Calculated properties

formula & space group & system & functional & remark & C$_Q$(¹¹⁵In) [MHz] & net unpaired spin inside the atomic Voronoi polyhedron [electrons] \\
\hline
InGaZnO4 & P2/m & interstitial O, Ga and Zn ordered in rows, charge +1, spin 1/2, about Cs symmetry, nucleus: In with 6 O at 2.12 to 2.31 Å, 2.31 Å from the atom with the most spin & DD-PBE0 on HSE06 geometries & the state is in doubt & 196 & -0.001 \\
bixbyite indium(III) oxide & Ia-3 & F$_\text{O}$–V$_\text{In}$, charge -1, spin 1/2, on the In site with 6 O at a mean 2.19 Å, about C1 symmetry, nucleus: In with 6 O at 2.13 to 2.26 Å, 4.76 Å from the atom with the most spin & PBEsol on HSE06 geometries & this charge is never the stable one & -88.2 & 0.002 \\